Simulation summary

Task: estimate the transition-state theory on rev-vdW-DF2//r2SCAN+rVV10 result for the reaction O-[C3H9Si]* + SiH2I2 → O-SiH2I* + [C3H9Si]I at a full inhibitor layer of (dimethylamino)trimethylsilane (bound by SiMe3(NMe2) + H* → SiC3H9* + C2H7N; 0.7 per nm²) on methylated amorphous SiO2 (a model of SiOCH), with 2.8 Si-CH3 and 1.4 OH per nm² (1.45 nm² cell, gas at 10 Pa) (remark: not checked against measurements; one patch of a glass that a learned potential made; the slab may have a lower form; with estimated vibrations).
Answer: log10(k/s⁻¹) from the adsorbed state at 400 °C -4.3